Calculated properties

formula	space group	functional	shear sound speed (polycrystalline) [km/s]	Debye temperature from elastic constants [K]
GeSi3C3Sn	Pm, #6	DFT-PBEsol	4.402	605.1
Mn-Ni-Zn compound MnNi2Zn4	R-3m, #166	DFT-PBEsol	2.264	324.5
Ta10AgAu	C2/m	EAM (force field)	1.927	244.9
Ni-Pd compound Ni2Pd7	Fmmm, #69	DFT-PBEsol	2.447	341.8
gold tin bismuth antimonide (Au3SnBiSb)	Cmcm, #63	DFT-PBEsol	1.251	147.2
Lu3ScC2F4	Cm	HSE06+D3(BJ)	2.321	316.7
Pb4Se2STe	Cm, #8	DFT-PBEsol	1.876	202.5
Cs2Li4BrCl5	I-42m, #121	PET-OMAD-S (machine-learned potential)	1.815	205.8
Co6Zn3Si2Ge	Cmmm, #65	MACE-MPA-0 (machine-learned potential)	3.009	445.5
sodium lanthanum cesium telluride (NaLa2CsTe4)	P2/m, #10	DFT-PBEsol	1.626	159.5
BaAl2Se2Te2	Cccm	DFT-PBEsol	1.743	183.3
TiV2Rh9	P-3m1	MACE-MPA-0 (machine-learned potential)	3.577	490.8
Nb-Cr-Mo compound Nb2Cr3Mo	R-3m, #166	SevenNet-0 (machine-learned potential)	2.143	294.8
Ge4AsP3	I4mm, #107	DFT-PBEsol	3.322	417.1
InAl3AsSb3	R3m, #160	DFT-HSE06	2.626	282.9
Cu2HgSiS4	Pc	DFT-PBEsol	2.364	297.1